Calculated properties

Task: estimate the r2SCAN result for Dy2AuZn16 (space group R3m).
Answer: volume 15.5 Å³/atom

Q: What does r2SCAN give for TaRhSi(0 0 1) surface (space group Pnma)?
A: The surface energy is 2.81 J/m2.

Q: What does HSE06 give for MgVO3 (space group Cmcm) (remark: without LO-TO splitting)?
A: The top optical phonon is 1020 cm-1.

Task: estimate the r2SCAN, harmonic result for LiRh31 (space group Pm-3m) (element: Li).
Answer: lowest optical phonon at Γ (negative if imaginary) by r2SCAN 124 cm⁻¹, highest phonon at Γ without the LO shift by r2SCAN 407 cm⁻¹, lowest phonon among the waves that double the cell (negative if imaginary) by r2SCAN 77 cm⁻¹, most imaginary phonon (negative, or 0 if there is none) by r2SCAN 0 cm⁻¹, top of the phonon spectrum by r2SCAN 408 cm⁻¹ and mean phonon frequency by r2SCAN 180 cm⁻¹

Task: estimate the r2SCAN result for Se_i in magnesium metasilicate ilmenite.
Answer: binding energy of one added Se atom -8.69 eV, volume that one added Se atom takes up 33.0 Å³ and change of the cell's net moment with one Se atom added 0.00 μB

Q: What does r2SCANh give for Cu24P7NSe16S16 (space group Cm)?
A: The computed band gap with spin-orbit coupling is 0.73 eV, the density is 4.96 g/cm³ and the energy above competing phases is 79 meV/atom.

Q: What does r2SCAN give for DyTcFe (space group Imma)?
A: The mean energy of a set of vacancies is 2.43 eV.

Task: estimate the r2SCAN result for Tb4GaS3(1 0 0) surface (space group Pm-3m).
Answer: adsorption energy of H by r2SCAN -0.29 eV, adsorption energy of NH2 by r2SCAN -0.80 eV and adsorption energy of H less that of NH2 by r2SCAN 0.51 eV